Calculated properties

According to PBEsol, trigonal AuAgCe2Si2 in P3m1 (uniaxial strain ε = -4.5% along [1-100]) has a magnetic moment of 0.29 μB/atom.
At the rMGGAC level, La2CrCu3P4 in P-4m2 shows a largest spin moment on one atom of 0.193 μB.
At the PBEsol level, cubic ordered Zr0.5Ti0.5Ir3 in Fm-3m (uniaxial strain ε = +0.8% along [001]) shows a volume of 14.7 Å³/atom.
According to HSE06, rhombohedral thorium nitride fluoride (ThNF) in R-3m has a volume of 15.6 Å³/atom.
At the B1WC level, orthorhombic caesium lead bromide shows a calculated band gap of 3.75 eV.
At the SevenNet-0 (machine-learned potential) level, trigonal BiPdBaO6 in P312 shows an elastic constant C44 of 30.26 GPa, a Poisson's ratio (Hill average) of 0.335, a longitudinal speed of sound in a polycrystal of 4.412 km/s, a transverse speed of sound in a polycrystal of 2.199 km/s and an elastic Debye temperature of 285.9 K.
At the r2SCAN level, MgMoIr2 in P4/mmm shows a volume of 14.9 Å³/atom.
According to PBEsol+SOC, rhombohedral MnLiC2O6 in R-3 has a density of states within about 0.2 eV of the Fermi level of 0.536 states/eV per atom, a largest spin moment on one atom of 3.688 μB and a largest orbital moment on one atom, in size of 0.016 μB.
According to PET-OMat-S (machine-learned potential), gamma-In4Au9 ((001) biaxial strain, ε∥ = +3%, ε⊥ = 0) has an energy relative to the unstrained cell of 17.04 meV/atom and a mean in-plane stress, positive in tension of 4.067 GPa.
At the PBEsol level, tetragonal Cu2ScLuO2Se2 in P4mm (uniaxial strain ε = -1.5% along [110]) shows a volume of 14.8 Å³/atom.
Measurements on unstrained AlTa3 (phase not stated) find a band gap of 0 eV (metallic, no gap). According to HSE06, tetragonal AlTa3 in P4/mmm (same cell size and shape as V3Al) has a calculated band gap of 0.00 eV.
According to vdW-DF-cx, monoclinic Sc2Te2ClBr in Cm has a hole mass (harmonic mean over directions) of 0.759 m_e.